Simulation summary

formula	symmetry	case	functional	remark	polycrystalline shear wave velocity [km/s]	Debye temperature (elastic) [K]
orthorhombic ZrRhPdPt intermetallic	Pmmm	-	DFT-PBEsol	-	2.878	383.9
triclinic FeCo3Pd intermetallic	P1	atomic ordering with P1 symmetry	EAM (force field)	-	2.282	333.6
monoclinic Yb2CN2Cl2	C2/m	-	DFT (r2SCAN)	-	2.150	277.2
BaPbUCoO6	P4/nmm	-	DFT-PBEsol	-	2.492	340.9
tetragonal V2Fe2PtNi3 intermetallic	I4mm	constrained to the Mn2Fe2PtNi3 lattice	DFT (r2SCAN)	doubtful: it relaxed to a cell whose proportions differ from the given one's by over 8%	2.616	375.7
tetragonal MnPd2Pt9 intermetallic	P4/mmm	constrained to the MnCo2Pt9 lattice	DFT (r2SCAN)	-	2.083	285.6
orthorhombic TaRh2 intermetallic	Immm	-	DFT (r2SCAN)	-	2.267	307.8
monoclinic strontium lanthanum zinc silicide SrLaZn2Si2	C2/m	-	PET-OMat-S (machine-learned potential)	-	3.065	352.7
Cr3HfCN3	P4/mmm	-	hybrid DFT (HSE06)	-	4.988	760.9
orthorhombic rubidium thallium bromide Rb2TlBr3	Immm	-	DFT-PBEsol	-	1.264	124.8
MnTaMoIr	P-43m	-	rVV10	-	2.470	330.2
monoclinic ordered Mg0.5Cd0.5Se0.75Te0.25	C2	-	DFT (r2SCAN)	-	1.861	202.6
monoclinic rubidium potassium sulfide RbKS5	Cm	-	DFT (r2SCAN)	-	1.357	143.4
monoclinic SrPdAl2 intermetallic	P21/m	-	DFT-PBEsol	doubtful: it relaxed to a cell whose proportions differ from the given one's by over 8%	2.688	318.2
tetragonal manganese platinum nickel nitride Mn2PtNiN	P4/mmm	P = 10 GPa	DFT-PBEsol	-	2.888	437.6
tetragonal Pu4LuCo3 intermetallic	I4/mcm	-	DFT (r2SCAN)	doubtful	1.164	142.3
monoclinic La3Al15Ge5O37	Cc	-	DFT-PBEsol	doubtful: the cell isn't fully relaxed	3.472	531.3
Yb3Ag2HgGe3	Imm2	-	SevenNet-l3i5 (machine-learned potential)	-	1.595	189.6
Ag2CdSnSe2Te2	Ama2	-	PET-OMat-S (machine-learned potential)	-	1.184	125.4
CaAu3Ni2	P6/mmm	on the lattice of BaAu3Ni2	DFT-PBEsol	-	1.900	239.2
tetragonal Nb2MoAl intermetallic	P42/mmc	-	PET-MAD-S 1.6 (machine-learned potential)	-	2.938	382.8
monoclinic Nb3VAu2 intermetallic	C2/m	-	PET-OMAD-S (machine-learned potential)	-	1.892	250.1
triclinic ordered ZrTe0.5Se0.5	P-1	-	PET-OMat-S (machine-learned potential)	-	2.826	331.6
orthorhombic Li2InBS4	Ama2	-	PET-MAD-S 1.6 (machine-learned potential)	-	2.921	363.5